First-principles data

Task: estimate the r2SCAN meta-GGA result for Cl at a vacancy of Cu near Cu on Al's site in Cu2Al3 (P-3m1) (replacing one 1a Al atom).
Answer: Cl offset from the closest perfect-lattice Cu site 1.01 Å